1. MgCuAl2 in Cmcm, (001) surface, 10.7 Å film: PBE ⟨dNN⟩ 2.551 Å, film thickness measured between the outermost atomic centers 9.831 Å, smallest interatomic separation 2.492 Å
2. InGaBi2(001) slab in P-4m2, 9.6 Å film: WC work function 4.23 eV
3. Cs2Rb2WSeO6 in P3: HSE06 (remark: doubtful: it includes the strain energy of another functional's geometry) enthalpy of mixing ΔH_mix from the P3 end members Cs4WSeO6 and Rb4WSeO6 6.485 meV atom⁻¹
4. MgZnO2 in P3m1, point defect V_Mg⁰ (site 3 of 4), 48-atom cell, from the pure elements: LDA formation energy E_f 9.20 eV